Formula	Case	Method	Energy relative to the unstrained structure [meV atom⁻¹]	Uniaxial tensile stress (negative in compression) [GPa]
3R-tungsten disulfide	+1.5% strain applied along the [1$\bar{1}$00] axis	r2SCAN+D3(BJ)	2.896	3.472